With r2SCAN+rVV10, we obtain for the reaction Ru(EtCp)2 → C14H17Ru* + H* (by C-H scission; Ru(EtCp)2 = bis(ethylcyclopentadienyl)ruthenium) on clean (100) surface of copper (1.01 nm² cell) a q_Bader of the reacting Cu atom at the transition state of 0.22 e, a q_Bader of the reacting C atom at the transition state of -0.30 e and a q_Bader of the reacting H atom at the transition state of -0.07 e.